Computed values

r2SCAN predicts that MgCr3S4 (C2/c) has an energy of the lowest non-ferromagnetic order relative to the ferromagnetic state of -66 meV per magnetic atom. r2SCAN predicts that KNa2Sc2TiSe6 (P-1) has a formation energy of -1.7 eV per atom. r2SCAN predicts that the (110) ordered K0.5Na0.5TcO3 surface (Fm-3m) has a work function of 4.4 eV. r2SCAN predicts that Na4WSe4S (P-1) has a density ρ of 3.61 g/cm³, a decomposition energy (negative if stable) of 56 meV atom⁻¹ and an energy of cohesion of 3.48 eV per atom. r²SCAN+rVV10 gives CaIn2As2 (R-3m) a formation energy of -0.8 eV per atom. r2SCAN predicts that Ba4CuO4 (R-3m) has a magnetization M of 0.0 μB/atom. HSE06 predicts that Al2WO5 (P-1) has a formation energy of -2.6 eV per atom. r2SCAN predicts that Zn3GaN3 (C2/c) has a magnetization M of 0.0 μB/atom. r2SCAN predicts that MoMnFe (P4122) has a bulk modulus B of 153 GPa. r²SCAN+rVV10 predicts that CdZn2TeSe2 (Imm2) has a density ρ of 5.62 g/cm³ and an energy of cohesion of 2.78 eV per atom. r²SCAN+rVV10 predicts that Ag2PbCdTe4 (I-4) has a mean atomic volume of 34 A^3/atom. revTPSS predicts that VFeRhGa (F-43m) has a largest atom-resolved magnetic moment of 1.61 μB, a magnetization of 0.00 T, a magnitude of the spin polarization at the Fermi level of 0.00 % and an energy of the lowest non-ferromagnetic order relative to the ferromagnetic state of -73 meV per magnetic atom. r²SCAN+rVV10 predicts that MnTaNb2S6 (P6_3/mcm) has a formation energy of -1.3 eV per atom. r²SCAN+rVV10 predicts that half-Heusler LiMgBi (F-43m) has a mean atomic volume of 26 A^3/atom. r²SCAN+U predicts that Cs2TlFeF6 (Fm-3m) has a mean atomic volume of 20 A^3/atom. r2SCAN gives TaMo2C2 (P6_3/mmc) a mean atomic volume of 12 A^3/atom.